Computed values

Compound  Space group  Case  Theory  Specific capacity Q at full Li insertion [mAh/g]
V₂HgCeO₈  I4̄m2  -  r2SCAN meta-GGA  46
V₂In₂O₇  C2/m  -  r2SCAN meta-GGA  117
V₄SrO₉  P4/n  -  r2SCAN+U  61
orthorhombic CaVO3  Pnma  -  r2SCAN+U  184
Ni₇Na₂O₁₄  P1̄  -  r2SCAN+U  39
ScVO3  Ibca  element: Li  r2SCAN+U  23